DFT results

Compound & Case & Functional & Isotropic ⁹Be hyperfine coupling a [MHz] & Axial ⁹Be hyperfine coupling b (A∥ = a + 2b) [MHz] & Quadrupole coupling eQVzz/h of ⁹Be [MHz] & Net spin on the atom (in its Voronoi cell) [electrons] \\
\hline
β-Ga2O3 & Ti_{Ga}-Be_{Ga}, charge +1, spin 1/2, on the Ga site with 4 O at a mean 1.84 Å and the Ga site with 6 O at a mean 2.00 Å, about Cs symmetry, nucleus: Be with 4 O at 1.59 to 1.92 Å, part of the defect, 1.92 Å from the atom with the most spin & DD-PBE0 on HSE06 geometries & 2.42 & -1.12 & 1.18 & -0.006 \\